First-principles data

NiZrSi2 (Pmn2_1), biaxially strained by +1% in the (001) plane by GGA-PBEsol → a 3.887 Å, b 5.701 Å, c-axis length 5.138 Å, theoretical density 6.011 g/cm³, average nearest-neighbour interatomic distance 2.456 Å, minimum distance from Zr to its nearest neighbors 2.682 Å
Ni5La3SiO14 (P3) by PBE+U → a 8.007 Å, c-axis length 5.196 Å
LaB2 (P6/mmm), biaxially strained by +1.5% in the (11-20) plane by GGA-PBEsol → a 3.317 Å, c-axis length 4.324 Å, theoretical density 6.576 g/cm³, average nearest-neighbour interatomic distance 2.197 Å, minimum distance from B to its nearest neighbors 1.856 Å, longest B bond length in the first coordination shell 1.988 Å
Nb3Zr2C2N3 (R3m) by r²SCAN → a 3.201 Å, c-axis length 38.99 Å, theoretical density 7.592 g/cm³, average nearest-neighbour interatomic distance 2.235 Å, minimum distance from N to its nearest neighbors 2.240 Å, longest N bond length in the first coordination shell 2.319 Å
HfMoN2 (P-6m2), at 12 GPa by GGA-PBEsol → a 2.890 Å, c-axis length 5.713 Å, theoretical density 12.16 g/cm³, average nearest-neighbour interatomic distance 2.165 Å, minimum distance from N to its nearest neighbors 2.133 Å, longest N bond length in the first coordination shell 2.262 Å
CoNi2GeSi2 (Pmm2), at 4 GPa by GGA-PBEsol → a 2.982 Å, b 3.256 Å, c-axis length 14.11 Å, theoretical density 7.398 g/cm³, average nearest-neighbour interatomic distance 2.319 Å, mean bond length between the Co site and its 10 nearest neighbours 2.491 Å
CoNi4Si10 (I4/mmm) by GGA-PBE → a 3.835 Å, c-axis length 27.04 Å, theoretical density 4.798 g/cm³, average nearest-neighbour interatomic distance 2.334 Å, minimum distance from Si to its nearest neighbors 2.326 Å, longest Si bond length in the first coordination shell 2.722 Å
Ti4CN3 (Cmmm), uniaxial strain ε = -0.8% along [001] by GGA-PBE → a 6.053 Å, b 8.558 Å, c-axis length 2.993 Å, theoretical density 5.259 g/cm³, average nearest-neighbour interatomic distance 2.122 Å, minimum distance from C to its nearest neighbors 2.115 Å
Cd2PbSeTe2 (Imm2), at 4 GPa by r²SCAN → a 4.381 Å, b 4.628 Å, c-axis length 19.93 Å, theoretical density 6.296 g/cm³, average nearest-neighbour interatomic distance 2.732 Å, minimum distance from Se to its nearest neighbors 2.619 Å
ordered ZnSn0.5Ge0.5O3 (R3), biaxially strained by +0.75% in the (0001) plane by GGA-PBE → a 5.254 Å, c-axis length 13.68 Å, theoretical density 6.371 g/cm³, average nearest-neighbour interatomic distance 1.972 Å, minimum distance from Zn to its nearest neighbors 2.009 Å, longest Zn bond length in the first coordination shell 2.028 Å
Sn2HfGeO8 (Cmm2) by r²SCAN → a 6.622 Å, b 6.660 Å, c-axis length 6.258 Å, theoretical density 7.420 g/cm³, average nearest-neighbour interatomic distance 1.970 Å
SnWS4 (Imma), +1% biaxial strain in the (001) plane by GGA-PBE → a 6.844 Å, b 7.855 Å, c-axis length 10.77 Å, theoretical density 4.942 g/cm³, average nearest-neighbour interatomic distance 2.447 Å, minimum distance from S to its nearest neighbors 2.376 Å